Computed values

When a (100) thin film of Au$_{3}$Na$_{2}$ (with a thickness of about 7 Å) is calculated with DFT-PBEsol, the work function is 4.05 eV.

When bismuth on the sulfur site ($\mathrm{Bi_{S}}$) in Li$_{2}$S (#71) (biaxial ε$_{∥}$ = +3.6% on (110), doping level 1/8) is calculated with DFT-PBEsol (remark: doubtful: the moment doesn't fit the electron count, so bands are partly filled on this k-mesh), the computed widest gap near the Fermi level is 1.172 eV and the computed gap between filled and empty levels is 0.000 eV.